Computed values

Task: estimate the optB88-vdW//r2SCAN+rVV10 result for MoO2Cl2 adsorbed on a full inhibitor layer of hexafluoroacetylacetone (enol) (bound by Hhfac → C5HO2F6* + ½ H2; 2.6 per nm²), less one molecule per cell, on bare Mo(110) surface (surface cell area 1.54 nm²) (remark: not checked against measurements).
Answer: molecular adsorption energy (negative if bound) -3.37 eV

Q: What does r2SCAN on HSE06 geometries give for the tungsten–vacancy complex (WIn–VIn) in InGaZnO4 (IGZO) (P2/m, No. 10) (Ga and Zn ordered in rows, charge +1, spin 1/2, on the In site with 6 O at a mean 2.19 Å and the In site with 6 O at a mean 2.19 Å, about C1 symmetry, nucleus: In with 6 O at 2.13 to 2.24 Å, 5.06 Å from the atom with the most spin)?
A: The NQCC of ¹¹⁵In is 152 MHz and the spin-up minus spin-down electron count in the atom's Voronoi cell is 0.000 electrons.